Simulation summary

SrSnPb2 [P4/mmm, No. 123]
functional: WC
remark: doubtful: the cell and its end members may not have kept one structure
energy of mixing from SrPb3 and SrSn3 in the Pm-3m structure: 3.579 meV/atom